Computed values

| crystal | space group | case | theory | remark | result |
|---|---|---|---|---|---|
| monoclinic Ni$_2$Cl$_3$Br | C2/m, #12 | - | rev-vdW-DF2 | - | hole eff. mass (directional harmonic avg.) 1.069 m0; largest local spin magnetic moment μ$_{spin}$ 1.425 μB |
| triclinic silicon(IV) oxide (SiO$_2$) | P$\bar{1}$, #2 | neutral V$_{\mathrm{O}}$ defect (site 2 of 3), supercell of 36 atoms, under oxygen-rich conditions | DFT (PBEsol) | doubtful | energy of formation 5.3 eV |
| CaV2O6 | C2/m | (110) surface, 10.4 Å film | DFT (PBE) | - | mean NN distance 1.767 Å; separation of the film's two opposite outermost atomic planes 9.412 Å; smallest interatomic separation 1.638 Å |
| cubic Mn3Ga | Fm-3m | Fe substituting for Mn (next to 8 Mn), 1 in 24 | DFT (PBE) | not the ground state | DOS within ~0.4 eV of E$_F$ 1.220 states/eV per atom; spin polarisation of the electronic states near the Fermi level 2.95 %; net spin magnetization integrated over the cell 30.43 μB; largest local spin magnetic moment μ$_{spin}$ 1.432 μB |
| ferroelectric orthorhombic zirconium(IV) oxide(100) | - | 7.8 Å thin film | DFT (r2SCAN) | - | ionization potential (IP) 7.7 eV |
| hexagonal CaCuP(11$\bar{2}$0) | P6$_3$/mmc, #194 | 6.0 Å thin film | DFT (PBE) | doubtful: it includes the strain energy of another functional's geometry | γ$_{surf}$ 1.2 J/m² |
| CeAuSb2 | P4/nmm | (100) surface, 6.6 Å film | DFT (PBEsol) | - | γ$_{surf}$ 1.0 J/m² |
| corundum-type diindium trioxide | - | Ga$_{\mathrm{In}}$ defect, 1-in-12 replacement | DFT (PBE) | doubtful: it includes the strain energy of another functional's geometry | energy of substitution -0.4 eV |
| Pb3Sn2Se2Te3 | C2 | - | MACE-MPA-0 (machine-learned potential) | - | volume per atom 32 Å³/atom |
| rhombohedral InAlAsSb | R3m, #160 | - | DFT (PBEsol) | doubtful | DOS within ~0.2 eV of E$_F$ 0.045 states/eV per atom |
| cubic PbGe | F$\bar{4}$3m, #216 | - | DFT (r2SCAN) | - | cell length a 6.345 Å |
| trigonal Ge$_5$Si$_2$C | P3m1, #156 | neutral C$_{\mathrm{Si}}$ defect (next to 4 Ge), biaxially strained by -0.5% in the (0001) plane (ordered-cell indices), supercell of 32 atoms, chemical potentials of the pure elements | PET-OMAD-S (machine-learned potential) | - | energy of formation 1.6 eV |